Simulation summary

Q: What does hybrid DFT (HSE06) give for hafnium-site nickel in monoclinic hafnium dioxide in P2$_1$/c (q = +2, S = 1, approximate C1 symmetry) (remark: a lower, rearranged state exists)?
A: The net unpaired spin on all hafnium atoms combined is -0.06 electrons, the net unpaired spin on all nickel atoms combined is -0.05 electrons and the net unpaired spin on all oxygen atoms combined is 2.10 electrons.